First-principles data

| compound | functional | remark | result |
|---|---|---|---|
| P4/nmm TmOI(001) on Fm-3m K2O(111) | r2SCAN+rVV10 with HSE06 band edges | 4f levels left out | hole barrier from the film into the substrate -2.97 eV; electron barrier from the substrate into the film -2.17 eV |
| BaTe₃(001)/La₂TiO₅(010) interface | r2SCAN+rVV10 with HSE06 band edges | - | hole barrier from the film into the substrate 0.45 eV; electron barrier from the substrate into the film -3.26 eV |
| F-43m NbFeSb(110) on R-3m RbDyO2(0001) | r2SCAN+rVV10 with HSE06 band edges | 4f levels left out | hole barrier from the film into the substrate 0.13 eV; electron barrier from the substrate into the film -3.65 eV |
| P2/c Lu2WO6(100) on Pcca BiGaO3(001) | r2SCAN+rVV10 with HSE06 band edges | - | hole barrier from the film into the substrate -1.16 eV; electron barrier from the substrate into the film 0.64 eV |
| R-3m YOF(0001) on Cmc21 Si2N2O(010) | r2SCAN+rVV10 with HSE06 band edges | - | hole barrier from the film into the substrate -1.60 eV; electron barrier from the substrate into the film -1.59 eV |
| PbClF(001)/PrOI(001) interface | r2SCAN+rVV10 with HSE06 band edges | 4f levels left out | hole barrier from the film into the substrate -0.89 eV |
| InGaSb₂(100) [zincblende (110)]/CdTe(110) interface | r2SCAN+rVV10 | not checked against measurements | hole barrier from the film into the substrate 0.70 eV; electron barrier from the substrate into the film -0.37 eV |
| ZnTe(110)/AgAlTe₂(110) interface | r2SCAN+rVV10 with HSE06 band edges | not checked against measurements | hole barrier from the film into the substrate 0.04 eV; electron barrier from the substrate into the film 0.11 eV |